Calculated properties

1. α-cristobalite SiO2(101) slab bearing 4.9 single silanols (≡Si-OH) per square nanometer of surface, band of the O-H stretch of weakly hydrogen-bonded OH bonded to Si (the higher in wavenumber of 2 such; one mode per cell) at the reacting site after the step O-Hf(C5H5)(OH)2* + H2O → O-Hf(OH)3* + CpH (earlier: HfCp(NMe2)3 binds at O-H and loses NMe2 as HNMe2, then H2O replaces the grafted group's NMe2 with OH, releasing HNMe2 (twice)), A_cell = 1.6 nm²: DFT-PBEsol (remark: not checked against measurements; the product may have lower forms; rough, from few k-points) in-plane IR intensity per cell (x + y) 430 km/mol